SnWS5 (C2), +3% shear strain between [010] and [100]
functional: DFT-PBE
remark: doubtful: the cells may differ in a second way, such as a distortion that only some of them made, so their differences needn't come from the stated change
computed energy band gap: 0.6 eV

bulk Janus 3R-MoSSe
functional: PBE+D3(BJ)
softest optical mode frequency at q = 0 (negative if unstable): 206.4 cm-1
relative permittivity ε_r (electronic contribution, averaged over directions): 14.02
polarization-averaged long-wavelength refractive index: 3.745